crystal; symmetry; system; functional; remark; result
tetragonal intermetallic CoPt2Cu; P4/mmm, no. 123; -; DFT (PBEsol); -; volume per atom 13 Å³ per atom
cubic intermetallic ScIrCoGa; F-43m, no. 216; (110) face, slab thickness = 6.4 Å; DFT (LDA); doubtful: it includes the strain energy of another functional's geometry; γ_surf 2.2 J m-2
intermetallic Ca2Pd2Bi; -; slab cut parallel to the (100) plane, roughly 8 angstroms thick, using the ordered phase's crystallographic axes, outermost calcium atoms replaced by strontium; hybrid DFT (HSE06); -; calculated band gap 0.0 eV
cubic ruthenium palladium arsenide (RuPdAs); F-43m, no. 216; -; optB86b-vdW; -; near-Fermi-level density of states (DOS, window half-width ≈ 0.4 eV) 0.554 states/eV per atom
YCu4Al2; I4/mmm; (101) surface, 11.9 Å film; PET-OMat-S (machine-learned potential); -; γ_surf 1.4 J m-2
trigonal Y3Sb2S; P-3m1, no. 164; Pb atom occupying a Sb lattice site, 1 in every 8 substituted; DFT (LDA); -; near-Fermi-level density of states (DOS, window half-width ≈ 0.4 eV) 0.301 states/eV per atom
KBPO4F; Cc; -; DFT (r2SCAN); -; "calculated widest gap in the density of states around E_F 7.082 eV; calculated electronic gap between occupied and empty levels 7.082 eV"
monoclinic Mg2MnIBr5; Cm, no. 8; -; PBEsol+DMFT; -; "largest local d moment surviving at long times in the paramagnet 4.870 μ_B; largest instantaneous d-shell magnetic moment 4.882 μ_B"
monoclinic yttrium tantalum niobium oxide (Y2TaNbO8); P2, no. 3; -; DFT (PBEsol); -; "mass per unit volume 6.652 g/cm³; average distance from each atom to its closest neighbor 1.973 Å; unit cell dimension a 5.098 Å; length of lattice vector b 5.406 Å; c lattice constant 5.283 Å; β (conventional cell) 96.48 degrees"
Ni3MoAl2B4; Cm; -; DFT (r2SCAN); -; "mass per unit volume 6.255 g/cm³; average distance from each atom to its closest neighbor 2.022 Å; unit cell dimension a 5.900 Å; length of lattice vector b 5.647 Å; c lattice constant 6.088 Å; β (conventional cell) 104.9 degrees"
MnRh3Pt; P21/m; (010) surface, 7.6 Å film; BEEF-vdW; not the ground state; "near-Fermi-level density of states (DOS, window half-width ≈ 0.2 eV) 1.412 states/eV per atom; spin polarization near E_F 16.29 %; largest local spin magnetic moment μ_spin 3.828 μ_B"
tetragonal intermetallic BaAuIn3; I4mm, no. 107; (100) face, slab thickness = 9.5 Å; DFT (PBEsol); -; γ_surf 0.7 J m-2
orthorhombic intermetallic Cu14AlSn; Amm2, no. 38; neutral B at an interstitial site, 48-atom host supercell, chemical potentials taken from the elemental phases; hybrid DFT (HSE06); doubtful: it includes the strain energy of another functional's geometry; formation energy E_f 2.2 eV
cubic intermetallic NbFe2In; Fm-3m, no. 225; -; MS-PBEl; doubtful: it includes the strain energy of another functional's geometry; formation energy 0.0 eV atom⁻¹
orthorhombic intermetallic TiPt5Au3; Imm2, no. 44; -; SevenNet-0 (machine-learned potential); -; "VRH shear modulus G 30.62 GPa; VRH Young's modulus 87.55 GPa; maximum phonon frequency at Γ (simulation cell) 143.4 1/cm; energy relative to the composition-weighted average of TiPt8 and TiAu8 in their I4/mmm forms 20.98 meV atom⁻¹; Poisson's ratio (Voigt–Reuss–Hill average) 0.429; polycrystalline P-wave velocity 3.678 km s⁻¹"
InHS; P-1; neutral In vacancy, 24-atom cell; TASK; -; calculated electronic gap between occupied and empty levels 0.000 eV